Computed values

According to MACE-MPA-0 (machine-learned potential), a neutral interstitial Cu atom in In₂Ge₂O₇ (Fd3̄m) (44-atom supercell, referenced to the pure elements) has a defect formation enthalpy ΔH_f of 3.60 eV.